Computed values

CrMo2C2 [R-3m] was studied in r2SCAN+rVV10, where its heat of formation equals -0.04 eV per atom.
Within PET-MAD-S 1.6 (machine-learned potential), trigonal B₆P₃AsSb₂ [P3m1] is found to have a heat of formation of -0.04 eV per atom.
Sn5ZnSe5Te [Pmm2] was studied in DFT-LDA, where its heat of formation equals -0.39 eV per atom.
hexagonal cesium silver gold selenide (Cs₆AgAuSe₂) [P-6m2] was studied in HSE06 hybrid DFT, where its heat of formation equals -0.60 eV per atom.
Within r2SCAN meta-GGA, monoclinic magnesium cadmium telluride (MgCd₂Te₃) [Cc] is found to have a heat of formation of -0.73 eV per atom.
triclinic C₃H₁₀Cl₂N₂O₄ [P-1] was studied in r2SCAN+D3(BJ) (remark: doubtful: it includes the strain energy of another functional's geometry), where its heat of formation equals -0.18 eV per atom.
Within PBEsol+D3(BJ), rhombohedral Cs₃Rb₂CuBiSb [R3m] (remark: doubtful: it includes the strain energy of another functional's geometry) is found to have a heat of formation of -0.34 eV per atom.
monoclinic Cu-Fe-Co compound Cu₃Fe₂Co [Pm] was studied in GGA-PBEsol, where its heat of formation equals 0.16 eV per atom.
tetragonal Tl₂SbBi [P-4m2] was studied in GGA-PBEsol, where its heat of formation equals 0.20 eV per atom.
Within DFT-LDA, monoclinic CoAsS₃ [C2/m] (remark: doubtful: it includes the strain energy of another functional's geometry) is found to have a heat of formation of -0.37 eV per atom.
Within PET-OMat-S (machine-learned potential), monoclinic calcium vanadium selenide (CaV₂Se₄) [C2/m] is found to have a heat of formation of -1.04 eV per atom.
monoclinic thorium tin selenide (ThSnSe₃) [P2₁/m] was studied in SCAN, where its heat of formation equals -1.30 eV per atom.
MgMnRh2 [Fm-3m] was studied in PET-OMat-S (machine-learned potential) (remark: not the ground state), where its heat of formation equals -0.32 eV per atom.
Within HSE06 hybrid DFT, monoclinic aluminum titanium oxide (Al₂Ti₂O₇) [C2/m] is found to have a heat of formation of -3.09 eV per atom.
Within HSE06+D3(BJ), orthorhombic vanadium titanium rhenium sulfide (V₂TiReS₈) [Pmm2] is found to have a heat of formation of -1.13 eV per atom.
tetragonal barium lanthanum aluminum oxide (BaLaAl₂O₆) [P4/mmm] was studied in GGA-PBEsol, where its heat of formation equals -2.98 eV per atom.